With r2SCAN, we obtain for Cu9Li5S9 [R3m] (spin-unpolarized) a density of 4.25 g/cm³, a cohesive energy of 3.68 eV/atom and a states at Fermi level of 0.456 per eV per atom. With r2SCAN, we obtain for Li8Sb2O8(O2) [P-1] a density of 3.96 g/cm³ and a cohesive energy of 4.19 eV/atom. Calculations on K2LaNpO6 [Fm-3m] with r2SCAN yield a density of 5.39 g/cm³, an energy above competing phases of 27 meV/atom and a cohesive energy of 5.52 eV/atom. Calculations on Au2NiMn2 [I4/mmm] with r2SCAN yield a density of 12.35 g/cm³, an energy above competing phases of 68 meV/atom, a cohesive energy of 3.82 eV/atom and a states at Fermi level of 0.40 per eV per atom. Calculations on Ir3CoPr4O14 [R-3m] with r2SCAN+U yield a density of 8.25 g/cm³, an energy above competing phases of 36 meV/atom and a states at Fermi level of 0.34 per eV per atom. Calculations on BiMg4AlTe4 [R3m] with r2SCAN yield a density of 4.18 g/cm³, an energy above competing phases of 21 meV/atom and a cohesive energy of 3.01 eV/atom. With r2SCAN, we obtain for LuBiB2O6 [C2/m] a density of 6.95 g/cm³, an energy above competing phases of 17 meV/atom and a cohesive energy of 6.25 eV/atom. Calculations on OsAgO3 [Pnma] with r2SCAN yield a density of 10.17 g/cm³, an energy above competing phases of 103 meV/atom and a cohesive energy of 4.65 eV/atom. Calculations on CaSrCs2H6 [Fm-3m] with r2SCAN yield a density of 3.14 g/cm³, an energy above competing phases of 16 meV/atom and a cohesive energy of 2.42 eV/atom. Calculations on Mn2Cu3Ge [P63/mmc] with r2SCAN yield a density of 7.70 g/cm³, an energy above competing phases of -21 meV/atom, a cohesive energy of 3.79 eV/atom and a states at Fermi level of 0.34 per eV per atom. With r2SCAN, we obtain for Ir2ThB3 [P6/mmm] a density of 13.48 g/cm³, an energy above competing phases of 765 meV/atom, a cohesive energy of 6.45 eV/atom and a states at Fermi level of 0.53 per eV per atom. With r2SCAN+rVV10, we obtain for Ge3As3Te2 [R-3m] a density of 5.72 g/cm³, an energy above competing phases of 38 meV/atom, a cohesive energy of 3.32 eV/atom and a states at Fermi level of 0.07 per eV per atom. With r2SCAN, we obtain for Be3CuMn2 [P63/mmc] a density of 5.46 g/cm³, an energy above competing phases of 6 meV/atom, a cohesive energy of 3.81 eV/atom and a states at Fermi level of 0.26 per eV per atom. Calculations on MnCs2Br5 [I4mm] with r2SCAN+U+rVV10 yield a density of 4.00 g/cm³ and an energy above competing phases of 43 meV/atom. With r2SCAN+rVV10, we obtain for ordered Hg0.75Zn0.25Te [I-42m] a density of 7.43 g/cm³, an energy above competing phases of 4 meV/atom and a cohesive energy of 1.99 eV/atom. With r2SCAN, we obtain for YLi2CsO3 [P63mc] a density of 4.62 g/cm³, an energy above competing phases of 115 meV/atom and a cohesive energy of 4.74 eV/atom. Calculations on SrFe2O3Cl2 [Immm] with r2SCAN+U yield a density of 3.88 g/cm³ and an energy above competing phases of 423 meV/atom. With r2SCAN, we obtain for CaCu5-type Co5Th a density of 10.32 g/cm³ and a cohesive energy of 4.96 eV/atom. With PBE, we obtain for Ga4Ir2LiNa [P4/mmm] a density of 9.60 g/cm³, an energy above competing phases of 93 meV/atom, a cohesive energy of 3.80 eV/atom and a states at Fermi level of 0.45 per eV per atom. With r2SCAN, we obtain for MoTaO4 [P2/c] a density of 8.08 g/cm³, an energy above competing phases of 38 meV/atom and a cohesive energy of 6.71 eV/atom. With r2SCAN, we obtain for TlTaB2O6 [Pmn21] a density of 6.01 g/cm³, an energy above competing phases of 1 meV/atom and a cohesive energy of 6.50 eV/atom. With r2SCAN+D4, we obtain for As8S14 [P-1] a density of 3.20 g/cm³ and an energy above competing phases of 86 meV/atom. With r2SCAN+rVV10, we obtain for GeHCl3 [Pnma] a density of 2.51 g/cm³, an energy above competing phases of -7 meV/atom and a cohesive energy of 2.94 eV/atom. With r2SCAN, we obtain for Ni2ScH6 [P6/mmm] a density of 4.54 g/cm³, an energy above competing phases of 4 meV/atom, a cohesive energy of 3.34 eV/atom and a states at Fermi level of 0.09 per eV per atom.